First-principles data

Calculations on SiS2 (P21/c) with r2SCAN+rVV10 yield an electron mass (along a) of 0.29 m_e, an electron mass (along b) of 1.6 m_e and an electron mass (along c) of 14 m_e.

With r2SCAN+rVV10, we obtain for C13H12S2 (P21212) a mean electron mass of 4.50 m_e.

Calculations on Li3ScAs2 (P-3m1) with DFT (r2SCAN) yield an energy of formation of -1.05 eV/atom.

Calculations on AgCrGeSe3 (Cmcm) with DFT (r2SCAN) yield an electrons per atom (filled shells, Ag 4d) of 9.8, a band centre from the valence band top (filled shells, Ag 4d) of -4.00 eV, an electrons per atom (filled shells, Cr 3d) of 4.7, a band centre from the valence band top (filled shells, Cr 3d) of -2.12 eV, an electrons per atom (filled shells, Ge 4s) of 1.7 and a band centre from the valence band top (filled shells, Ge 4s) of -7.28 eV.